First-principles data

monoclinic Cu1 O8 Ta3 (space group P2_1/c) was studied in r2SCANh, where its theoretical Eg^dir equals 1.98 eV, its theoretical band gap with SOC equals 1.85 eV, its crystal density equals 8.75 g cm⁻³ and its ΔE vs. competing phases equals 34 meV per atom.

Within r²SCAN, the (001) surface of Cu2HgSiTe2S2 (space group C2) is found to have a γ_surf of 0.33 J/m2.

Within r²SCAN, tetragonal B1 Ir1 Na1 (space group P4/nmm) is found to have a crystal density of 8.15 g cm⁻³, an E_coh of 5.06 eV per atom and a density of states at the Fermi energy of 0.17 per eV per atom.

Within r2SCAN+U, MoO3 (space group P63/m) is found to have a K0 of 42 GPa.